gallium aluminum phosphide (GaAl2P3) (space group I-4m2), under uniaxial strain of +1.2% in the [001] direction; DFT (PBEsol); calculated smallest direct gap: 1.764 eV
SnGeSi4 (space group P3m1); r2SCAN+rVV10; volume: 22.6 Å³ per atom
Li-Zr compound LiZr3 (space group P6_3/mmc); HSE06 hybrid DFT; formation energy: 0.32 eV per atom
V4FeW3 (space group Im-3m), +1.8% shear strain between [110] and [001]; HSE06 hybrid DFT; lowest optical phonon at the zone centre (negative if imaginary): 123.1 cm⁻¹
SnHfSiGeO7 (space group P1), under uniaxial strain of -3.6% in the [001] direction, other dimensions fixed; DFT (PBEsol); energy relative to the unstrained cell: 7.726 meV/atom; uniaxial stress, positive in tension: -5.268 GPa
lithium samarium sulfide (LiSmS2) (space group R-3m), [0001]–[11-20] shear strain: +2.25%; DFT (PBEsol) (remark: without LO-TO splitting); highest zone-center phonon: 267 cm⁻¹
CrNb2CN2 (space group Immm); r2SCAN meta-GGA; lattice constant a: 3.087 Å; lattice constant b: 4.334 Å; lattice constant c: 9.327 Å; density: 7.394 g/cm³; mean distance to the nearest neighbour: 2.134 Å; shortest distance from Nb to its first shell of neighbours: 2.147 Å
ordered Ba0.25Ca0.75Al2 (space group P3m1); PET-OMat-S (machine-learned potential); lowest optical phonon at the zone centre (negative if imaginary): 95.77 cm⁻¹